## hydroxylated (111) surface of bixbyite-type In₂O₃ with a bridging OH coverage of 3.4 nm⁻², surface In atom (bonded to 5 O, and to F of the adsorbate; 1.4 Å below the adsorbate-free surface's top heavy atom; one of 2 alike) beside the adsorbed product of the step O-H* + WF6 → O-WF5* + HF, at a coverage of 0.56/nm²
PBEsol ΔSCF on r²SCAN+rVV10 geometries results
remark: its lab check passed, but had no case like this; its calibration, in a metal, may not carry over; the product may have lower forms
binding energy Eb of the indium 3d5/2 level with respect to the vacuum level of the surface without adsorbates (calibrated to one measured line): 448.51 eV

## OCH₃-terminated α-cristobalite SiO₂(101) (4.9 OCH₃/nm²), In atom (in C2H6In; bonded to 2 C, and to O of the surface) of reacted InMe3 (split into C2H6In (on O) and C2H6 (with CH3 from the slab, with no bond to the surface)), at a coverage of 0.61/nm²
HSE06 ΔSCF on r²SCAN+rVV10 geometries results
remark: its lab check passed, but had no case like this; its calibration, in a metal, may not carry over; other products may be lower
binding energy Eb of the indium 3d5/2 level with respect to the vacuum level of the surface without adsorbates (calibrated to one measured line): 449.59 eV